Computed values

With r2SCAN meta-GGA, we obtain for Mo2SbS2 in P21/m a calculated energy gap of 0.0 eV.

With r2SCAN, quasi-harmonic to first order, we obtain for Sc3AlSi2 in Immm a r²SCAN orientation-averaged coefficient of linear thermal expansion at 300 K of 10.4 10⁻⁶/K, an average linear thermal expansion coefficient from 300 to 1000 K calculated with r2SCAN of 11.4 10⁻⁶/K, a r2SCAN Grüneisen parameter γ at 300 K of 1.472 and a r2SCAN thermal pressure coefficient at 300 K of 2.94 MPa/K.